GaAgSeTe (Cc) | DFT-HSE06 | lattice parameter along the a axis: 8.775 Å | length of lattice vector b: 8.779 Å | c-axis lattice parameter: 7.173 Å | theoretical density: 5.714 g/cm³ | average nearest-neighbor distance ⟨d_NN⟩: 2.545 Å | interaxial angle β in the conventional cell: 126.1 degrees
SrMoF6 (C2/m), +1.5% biaxial strain in the (100) plane | DFT-PBEsol | lattice parameter along the a axis: 6.663 Å | length of lattice vector b: 6.667 Å | c-axis lattice parameter: 5.535 Å | theoretical density: 4.269 g/cm³ | average nearest-neighbor distance ⟨d_NN⟩: 2.024 Å | distance from fluorine to the closest atom in its first coordination shell: 1.918 Å